We ran r²SCAN+rVV10 on K6CoSe4 (P6_3mc, hexagonal) and found that its atomic volume is 31.4 Å3/atom.
We ran r2SCAN on BaAuZn11 (C2/m, monoclinic) and found that its atomic volume is 17.0 Å3/atom.
We ran r2SCAN on Ni15PtGe4 (P4/mmm, tetragonal) and found that its D(EF) with spin-orbit interaction is 0.89 per eV per atom.
We ran r2SCAN on CuAuSe3S (P2_1/m, monoclinic) and found that its 3d orbital population per Cu atom (occupied states) is 9.7, its DOS-weighted average of E − E_VBM over occupied Cu 3d states is -2.23 eV, its 5d orbital population per Au atom (occupied states) is 9.3, its DOS-weighted average of E − E_VBM over occupied Au 5d states is -4.83 eV, its 4p orbital population per Se atom (occupied states) is 4.4 and its DOS-weighted average of E − E_VBM over occupied Se 4p states is -3.59 eV.
When Y2Pt2In (P4/mbm, tetragonal) is calculated with r2SCAN, the atomic volume is 22.0 Å3/atom.
We ran r²SCAN+rVV10 on Ta(NH3)3F5 (P2_1/c, monoclinic) and found that its hole effective mass along [010] is 5.7 m₀ and its hole mass along the a-axis is 9.6 m₀.
We ran r2SCAN on Y2TaPt4Ga3 (P-4m2, tetragonal) and found that its EFG tensor eigenvalue Vzz for Y is -3.54 ×10²¹ V/m² and its ηQ(Y) is 0.67.
When trinickel phosphide (Pnma, orthorhombic) is calculated with r2SCAN, the stiffness matrix element C11 is 281 GPa, the stiffness matrix element C12 is 173 GPa, the stiffness matrix element C13 is 195 GPa, the stiffness matrix element C22 is 344 GPa, the stiffness matrix element C23 is 157 GPa and the stiffness matrix element C33 is 269 GPa.
We ran r2SCAN on Pt2Zn11 (I-43m, cubic) and found that its absorption cross section per unit volume of a small sphere in water from 400 to 700 nm is 8.9 μm²/μm³ and its absorption cross section per unit volume of a small sphere in water from 700 to 1350 nm is 2.9 μm²/μm³.
When Co2RuInC (P4/mmm) is calculated with r2SCAN, the modulus of the ruthenium nuclear quadrupole coupling e²Qq/h is 77.4 MHz, the position of the highest-frequency peak in the ruthenium NQR spectrum is 23.2 MHz, the EFG tensor eigenvalue Vzz for In is 7.16 ×10²¹ V/m², the ηQ(In) is 0.00, the modulus of the indium nuclear quadrupole coupling e²Qq/h is 134 MHz and the position of the highest-frequency peak in the indium NQR spectrum is 22.3 MHz.
When Au5Zn2Al2 (C2/m, monoclinic) is calculated with r2SCAN, the D(EF) with spin-orbit interaction is 0.26 per eV per atom.
When Ca2AgAu3 (Cm) is calculated with r2SCAN, the ΔHf is -0.66 eV per atom.
When La6AgIn2 (P-62m, hexagonal) is calculated with r2SCAN, the nearest-neighbour La–Ag distance is 3.14 angstrom and the nearest-neighbour La–In distance is 3.46 angstrom.
We ran r2SCAN on BaYCuS3 (Cmcm, orthorhombic) and found that its stiffness matrix element C11 is 126 GPa, its stiffness matrix element C12 is 38.6 GPa, its stiffness matrix element C13 is 24.3 GPa, its stiffness matrix element C22 is 88.0 GPa, its stiffness matrix element C23 is 33.5 GPa and its stiffness matrix element C33 is 122 GPa.
When CoMn2O6 (C2/m, monoclinic) is calculated with r²SCAN+U+rVV10, the mh* (5° from c*) is 2.5 m₀, the effective mass of holes at 5° to the a-axis is 2.9 m₀ and the hole effective mass along [010] is 3.4 m₀.
We ran r2SCAN on GdTc2P2 (I4/mmm, tetragonal) and found that its resistivity–mean free path product along the worst axis is 14.5 ×10⁻¹⁶ Ω m² and its transport spin polarization is 13 %.